First-principles data

Calculations on AgNO$_3$ (R$\bar{3}$c) with DFT (PBE) yield a lowest Γ-point phonon frequency excluding acoustic modes (imaginary reported as negative) of -50.76 cm^-1.
Calculations on Al2NP (P3m1) with PBE+D3 yield a lowest Γ-point phonon frequency excluding acoustic modes (imaginary reported as negative) of 147.8 cm^-1.
Calculations on orthorhombic PtSi (Pnma) (-2% biaxial strain in the (001) plane) with DFT (PBEsol) yield a lowest Γ-point phonon frequency excluding acoustic modes (imaginary reported as negative) of 31.46 cm^-1.
With DFT (PBE), we obtain for ordered ZnS$_{0.5}$Se$_{0.5}$ (P3m1) ((0001) in-plane biaxial strain of +2%, no out-of-plane cell relaxation) a lowest Γ-point phonon frequency excluding acoustic modes (imaginary reported as negative) of 62.29 cm^-1.
With PET-OMat-S (machine-learned potential), we obtain for Co$_3$Pd$_3$In$_2$Bi$_2$ (Pmm2) a lowest Γ-point phonon frequency excluding acoustic modes (imaginary reported as negative) of 27.42 cm^-1.
Calculations on NiSi (Pmmn) (at 12 GPa) with MACE-MPA-0 (machine-learned potential) (remark: doubtful: it relaxed to a cell whose proportions differ from the given one's by over 8%) yield a lowest Γ-point phonon frequency excluding acoustic modes (imaginary reported as negative) of 170.7 cm^-1.
With PBEsol+D3, we obtain for S (P3$_2$21) a lowest Γ-point phonon frequency excluding acoustic modes (imaginary reported as negative) of 24.22 cm^-1.
Calculations on YScAlN$_3$ (P3m1) (-2.4% strain applied along the [1$\bar{1}$00] axis) with DFT (LDA) yield a lowest Γ-point phonon frequency excluding acoustic modes (imaginary reported as negative) of 146.2 cm^-1.
Calculations on InAlAsSb (P-4m2) with DFT (PBEsol) yield a lowest Γ-point phonon frequency excluding acoustic modes (imaginary reported as negative) of 39.63 cm^-1.
Calculations on ordered GeSe$_{0.5}$Te$_{0.5}$ (P4/mmm) (P = 1.5 GPa) with DFT (PBEsol) yield a lowest Γ-point phonon frequency excluding acoustic modes (imaginary reported as negative) of -92.41 cm^-1.
Calculations on AuScAg2 (Fm-3m) (on the lattice of AuScZn2) with DFT (PBEsol) yield a lowest Γ-point phonon frequency excluding acoustic modes (imaginary reported as negative) of 164.7 cm^-1.
Experiment gives unstrained AlN (P63mc) an electronic permittivity of 4.6. Calculations on AlN (under +2.4% shear between [0001] and [1$\bar{1}$00]) with r2SCAN+D3(BJ)-ATM yield a lowest Γ-point phonon frequency excluding acoustic modes (imaginary reported as negative) of 249.2 cm^-1 and an average electronic part of the relative permittivity of 4.193.